{"formula": "manganese iron cobalt boride (MnFeCo6B4)", "sg": "Amm2", "xc": "MACE-MPA-0 (machine-learned potential)", "heat of formation [eV/atom]": -0.3}
{"formula": "In4GaN5", "sg": "I-4", "xc": "r²SCAN", "remark": "doubtful: two programs disagree under PBEsol", "heat of formation [eV/atom]": -0.2}
{"formula": "intermetallic TaCo4Al5", "sg": "P4/mmm", "xc": "SevenNet-0 (machine-learned potential)", "heat of formation [eV/atom]": -0.6}
{"formula": "intermetallic WCo8", "sg": "I4/mmm", "xc": "PBEsol", "heat of formation [eV/atom]": 0.0}
{"formula": "Ag2WTe4", "sg": "I-42m", "xc": "r2SCAN+rVV10", "heat of formation [eV/atom]": 0.0}
{"formula": "intermetallic WPt2", "sg": "I4/mmm", "xc": "PBEsol", "heat of formation [eV/atom]": -0.2}
{"formula": "Mg4S2SeTe", "sg": "Cm", "xc": "AM05", "remark": "doubtful: it includes the strain energy of another functional's geometry", "heat of formation [eV/atom]": -1.1}
{"formula": "B3PAsSb", "sg": "P3m1", "xc": "PBEsol", "heat of formation [eV/atom]": 0.1}
{"formula": "francium thallium gallium chloride (Fr2TlGaCl6)", "sg": "Fm-3m", "xc": "PBEsol", "heat of formation [eV/atom]": -1.5}
{"formula": "La2CdCu", "sg": "P4/mmm", "xc": "HSE06", "heat of formation [eV/atom]": -0.3}
{"formula": "Au3Sn4", "sg": "C2/m", "xc": "HSE06", "heat of formation [eV/atom]": -0.1}
{"formula": "nickel silicide (Ni3Si)", "sg": "I4/mmm", "xc": "MACE-MPA-0 (machine-learned potential)", "heat of formation [eV/atom]": -0.4, "measured": "Ni3Si (Pm-3m): formation enthalpy = -149 kJ/mol (298 K)"}